Task: estimate the HSE06 result for a thin film exposing the (100) face of Al3V2 (about 9 Å thick ({310} on the underlying cubic axes), with Ga for the outermost Al).
Answer: E_vac − EF 4.0 eV

Q: What does r2SCAN give for In2S2Se2Zn in #35?
A: The E_form is -0.8 eV atom⁻¹.

Task: estimate the BLYP result for Sb2Sn2Te5 in #8.
Answer: calculated energy gap between occupied and unoccupied states 0.000 eV

Task: estimate the HSE06 result for ordered Co2Si0.75Ge0.25 in #6 (remark: doubtful: it includes the strain energy of another functional's geometry).
Answer: excess enthalpy over a mechanical mixture of Pnma Co2Si and Pnma Co2Ge 2.218 meV per atom

Task: estimate the PBEsol result for a calcium atom occupying a lanthanum lattice site (CaLa) in La2MgSi2 in #127 (1 in 12).
Answer: energy of substitution 0.6 eV

Q: What does HSE03 give for Ca4F2O3 in #12?
A: The calculated Eg (direct) is 5.403 eV and the directionally averaged hole effective mass (harmonic mean) is 1.650 mₑ.

Q: What does HSE12 give for AlGaSSeTe in #9?
A: The median optical excitation energy is 6.672 eV.

Q: What does HSEsol give for the (10-10) surface of Sc3NiGa3Ge2 in P-62m (17.2 Å film)?
A: The N(E) within ~0.2 eV of EF is 0.315 states/eV per atom.

Task: estimate the r2SCAN result for a neutral silver monovacancy (VAg) (site 1 of 5) in ordered Ag3In0.25Al0.75 in #123 (32-atom cell).
Answer: average outward relaxation of the first-neighbor shell around the defect -0.014 angstrom and displacement d_max of the most displaced host atom 0.034 angstrom

Task: estimate the LDA result for an arsenic atom occupying a sulfur lattice site (AsS) in N2STi2 in #194 (1 in 6).
Answer: N(E) within ~0.4 eV of EF 0.161 states/eV per atom

Task: estimate the r2SCAN result for a germanium atom occupying a boron lattice site (GeB) in AlBGa2N4 in #111 (1 in 4).
Answer: energy of substitution 2.8 eV

Task: estimate the r2SCAN+rVV10 result for the (001) surface of InGa2AlO6 in C2/c (7.8 Å film) (remark: doubtful: it includes the strain energy of another functional's geometry).
Answer: surface energy per unit area 1.7 J m-2

Task: estimate the r2SCAN result for a (100) film of LaRhPdSbAs (about 9 Å thick (on the ordered crystal's own axes), with Cu for the outermost Rh).
Answer: N(E) within ~0.2 eV of EF 0.392 states/eV per atom

Task: estimate the vdW-DF3-opt1 result for an indium atom occupying a tin lattice site (InSn) (site 1 of 3) in Cu3Sn4Sr2Zn in #21 (1 in 12).
Answer: N(E) within ~0.4 eV of EF 0.363 states/eV per atom

Q: What does WC give for F6PdSr in #166 (remark: doubtful)?
A: The directionally averaged hole effective mass (harmonic mean) is 4.704 mₑ.

Task: estimate the PBEsol result for Sc6NiGa5 in Cmmm.
Answer: N(E) within ~0.4 eV of EF 0.665 states/eV per atom, VRH shear modulus G 37.57 GPa, Hill-averaged Young's modulus 99.03 GPa, Poisson's ratio (Hill) 0.318, polycrystalline longitudinal elastic wave velocity vl 5.155 km/s and polycrystalline transverse sound velocity 2.664 km/s

Q: What does PBEsol give for the (11-20) surface of Pb4CdS3Se2 in R3m (4.2 Å film)?
A: The CBM depth below vacuum is 3.2 eV.

Q: What does PBEsol give for a Mo2NiRu3(11-20) slab in #187 (6.8 Å film)?
A: The surface energy per unit area is 2.9 J m-2.

Task: estimate the r2SCAN result for Yb2Ni4As3P in Amm2.
Answer: elastic Debye temperature θD 322.9 K

Task: estimate the PBEsol result for a phosphorus atom occupying a carbon lattice site (PC) (next to 6 Ta) in C5MoTa2Zr2 in #12 (1 in 15).
Answer: N(E) within ~0.4 eV of EF 0.285 states/eV per atom

Task: estimate the HSE06 result for a neutral nickel monovacancy (VNi) (site 4 of 5) in GeNi5PtSi5 in #6 (24-atom cell, from the pure elements) (remark: doubtful: it includes the strain energy of another functional's geometry).
Answer: formation enthalpy 1.8 eV

Q: What does vdW-DF3-opt2 give for a tin atom occupying an arsenic lattice site (SnAs) in As2La2O2PdZn in #115 (1 in 8)?
A: The N(E) within ~0.4 eV of EF is 0.342 states/eV per atom.

Q: What does rev-vdW-DF2 give for ordered SbGaS0.5Te2.5 in #8?
A: The cell volume per atom is 29 Å³ per atom.

Task: estimate the r2SCAN result for a Co2Ge3RhSc3(010) slab in #38 (11.0 Å film).
Answer: mean nearest-neighbor separation 2.522 angstrom, vertical distance between the film's topmost and bottommost nuclei 9.818 angstrom and shortest interatomic distance d_min 2.354 angstrom